Within r2SCAN, VCoH (space group #51) is found to have a calculated density of 7.17 g cm⁻³, a decomposition energy ΔE_d (compound minus competing phases) of 58 meV atom⁻¹, an atomization energy per atom of 4.05 eV/atom and a density of states at the Fermi level of 0.51 per eV per atom.
Cs2Au2BeAs2 (space group #12) was studied in r2SCAN, where its formation energy equals -0.5 eV/atom.